Q: What does r²SCAN give for Na₂PdH₆ (space group #225)?
A: The mean electron mass is 0.43 m_e.

Q: What does r²SCAN give for Al₅As₃Sb₂ (space group #8) (remark: doubtful)?
A: The mean electron mass is 0.35 m_e.

Task: estimate the MS0 result for K₂TiBr₄I₂ (space group #12) (remark: doubtful).
Answer: mean electron mass 2.45 m_e

Q: What does GGA-PBEsol give for Cr₂Ag₂SbS₆ (space group #12)?
A: The mean electron mass is 0.40 m_e.

Task: estimate the r²SCAN+rVV10 result for MgAu₂F₈ (space group #12).
Answer: mean electron mass 1.21 m_e

Task: estimate the r²SCAN result for CaZnAs (space group #12).
Answer: mean electron mass 0.38 m_e

Task: estimate the GGA-PBEsol result for lutetium oxide fluoride (space group #166).
Answer: mean electron mass 0.40 m_e

Q: What does GGA-PBEsol give for CdAt₂ (space group #164) (remark: doubtful)?
A: The mean electron mass is 0.86 m_e.

Task: estimate the BLYP result for Zn₃Cd₅S₈ (space group #8).
Answer: mean electron mass 0.15 m_e

Q: What does HSE give for Sn3SiGe2N8 (space group Cm)?
A: The mean electron mass is 0.20 m_e.

Q: What does r²SCAN give for Ba2SiS4 (space group P21/m)?
A: The mean electron mass is 0.94 m_e.

Task: estimate the rVV10 result for CaPS₃ (space group #148).
Answer: mean electron mass 0.92 m_e

Task: estimate the SG4 result for Ca₅MgTe₄S₂ (space group #12) (remark: doubtful).
Answer: mean electron mass 0.39 m_e

Task: estimate the DFT-LDA result for Pb4CdS3Se2 (space group R3m).
Answer: mean electron mass 0.13 m_e

Q: What does HSE give for Be₂SnSiSb₄ (space group #82)?
A: The mean electron mass is 0.25 m_e.

Task: estimate the r²SCAN result for Cs₂LiIrBr₆ (space group #164) (remark: doubtful).
Answer: mean electron mass 1.22 m_e

Q: What does GGA-PBEsol give for a two-dimensional structure of In₄SeS₃?
A: The mean electron mass is 0.22 m_e.

Task: estimate the DFT-LDA result for SiGeS₂Se₂ (space group #4).
Answer: mean electron mass 1.16 m_e

Q: What does HSE06+D3(BJ) give for Sn₂PtS₅Se (space group #8)?
A: The mean electron mass is 0.73 m_e.

Q: What does GGA-PBEsol give for LiCrSe₂ (space group #166)?
A: The mean electron mass is 0.80 m_e.

Q: What does r²SCAN give for Al5PSb4 (space group I-4) (remark: doubtful)?
A: The mean electron mass is 0.34 m_e.

Q: What does GGA-PBEsol give for AlInO₃ (space group #12)?
A: The mean electron mass is 0.29 m_e.

Q: What does HSE12 give for Hg₂Ge₂P₃As (space group #5)?
A: The mean electron mass is 0.05 m_e.

Q: What does GGA-PBEsol give for CaMgSe₂ (space group #38)?
A: The mean electron mass is 0.25 m_e.